Computed values

According to PBE, NiPtCo$_2$Fe$_2$(1 1 0) surface [P4/mmm] (4.1 Å film) (remark: doubtful) has a spin polarisation near the Fermi level of -49.98 %. At the PBE level, AgNi(11-20) surface [P-6m2] (5.5 Å film) (remark: doubtful) shows a spin polarisation near the Fermi level of -67.86 %.